Calculated properties

Cs3V2CrF12 (space group Amm2) was studied in PBEsol, where its density of states within about 0.4 eV of the Fermi level equals 0.352 states/eV per atom, its spin polarisation near the Fermi level equals 100 %, its largest spin moment on one atom equals 2.358 μB and its energy of mixing from CsVF4 and CsCrF4 in the P-62m structure equals 0.476 meV/atom.